[HSE06] Si_2Ge≡Ge• dangling bond with added Cl, near the SiO₂/relaxed Si₀.₂₅Ge₀.₇₅(001) interface, 1.4 Å deep in Si₀.₂₅Ge₀.₇₅, measured from interface 1 (remark: one site in one model; the site was built around H, so may be tight; a lower structure may be missing; not checked against measurements): passivation energy ΔE_pass w.r.t. molecular Cl₂ at E_F − E_VBM = E_g/2 in Si₀.₂₅Ge₀.₇₅ (< 0 if exothermic) = -1.59 eV, HCl-based passivation reaction energy with 1/2 H₂ by-product (negative if exothermic), Fermi energy at mid-gap of Si₀.₂₅Ge₀.₇₅ = -0.61 eV
[HSE06] V_N + Cl near the Si₃N₄/Si(001) interface, depth in Si = 0.1 Å, relative to interface 1 (remark: one site in one model; the defect moves or rebonds away from this site; includes a wider rearrangement of the stack; not checked against measurements): passivation reaction energy ΔE_r (products minus reactants, Cl₂ molecules as the atom reservoir, E_F at mid-gap of Si) = -2.43 eV, energy of the passivation reaction consuming HCl and liberating 1/2 H₂, for a Fermi level in the middle of the Si gap (negative values exothermic) = -1.45 eV
[HSE06] (V_N + Cl) near the interface of GaN(1-100) with overlying SiO₂, 0.5 Å deep in GaN, measured from interface 1 (remark: one site in one model; the defect moves or rebonds away from this site; includes a wider rearrangement of the stack; not checked against measurements): passivation energy ΔE_pass w.r.t. molecular Cl₂ at E_F − E_VBM = E_g/2 in GaN (< 0 if exothermic) = -1.51 eV, HCl-based passivation reaction energy with 1/2 H₂ by-product (negative if exothermic), Fermi energy at mid-gap of GaN = -0.53 eV
[HISS] Ge dangling bond (backed by two O and one Ge) with added Cl near the interface of GeO2 on Ge(001) (model 2), 1.2 Å deep in a-GeO₂, measured from interface 1 (remark: one site in one model; the site was built around H, so may be tight; a lower structure may be missing; not checked against measurements): passivation reaction energy ΔE_r (products minus reactants, Cl₂ molecules as the atom reservoir, E_F at mid-gap of Ge) = -1.91 eV, energy of the passivation reaction consuming HCl and liberating 1/2 H₂, for a Fermi level in the middle of the Ge gap (negative values exothermic) = -0.89 eV
[HISS] Cl added to a threefold-coordinated C atom (bonded to three Si) near the 4H-SiC(0001)–Al₂O₃ interface, 1.1 Å into the 4H-SiC from its (000-1) carbon-face interface with Al₂O₃ (interface 2) (remark: one site in one model; the site was built around H, so may be tight; a lower structure may be missing; the passivant doesn't stay bonded at the defect; the defect moves or rebonds away from this site; its depth differs with its charge; not checked against measurements): passivation reaction energy E_r w.r.t. Cl₂ molecules, with the Fermi energy at the centre of the 4H-SiC band gap (negative values exothermic) = -0.11 eV, ΔE_r of passivation by HCl releasing 1/2 H₂ (ΔE_r < 0 exothermic), E_F = midgap of 4H-SiC = 0.91 eV
[HISS] Ga dangling bond (backed by two As and one O) with added Cl near the interface of Al2O3 on Ga-terminated GaAs(001), 0.7 Å into GaAs from interface 1 (cation-terminated top (001) face of GaAs, in contact with Al₂O₃) (remark: one site in one model; the site was built around H, so may be tight; a lower structure may be missing; the passivant also bonds to other atoms; not checked against measurements): passivation energy ΔE_pass w.r.t. molecular Cl₂ at E_F − E_VBM = E_g/2 in GaAs (< 0 if exothermic) = -1.83 eV, HCl-based passivation reaction energy with 1/2 H₂ by-product (negative if exothermic), Fermi energy at mid-gap of GaAs = -0.81 eV